{"compound": "F (interstitial) at the commensurate heterointerface of B20-type CoSi(001) and Ti(0001)", "system": "most stable site, one solute atom per 1.15 nm², matched at 6:15 surface cells, rotated by 0°, Ti strained by 3.4% and -0.5%", "method": "r²SCAN", "remark": "an idealized interface, with no sites tried inside the Ti; the partner has distorted; r2SCAN probably overstates its magnetism; a lower, rearranged form isn't counted; may not be fully relaxed; the host has moments that may be an artifact; the interface was relaxed in a higher electronic state", "shortest F-Ti distance from the solute [Å]": 2.01, "Hirshfeld magnetic moment of the F solute [μB]": 0.01, "Voronoi volume of the F solute [Å³]": 12.1}